r2SCAN predicts that AcCu2Al5 (Immm) has a r²SCAN adhesion energy per unit area on magnesium (0001) of 1.38 J m-2 and a wetting ratio Wad/2γ with Mg(0001) (r²SCAN) of 1.132.
r2SCAN+rVV10 gives In (110)/PdSi (111) a work of separation W_sep of 1.92 J m-2, a shortest film–substrate distance of 2.69 angstrom and a ΔΦ (In relative to PdSi) of -0.441 eV.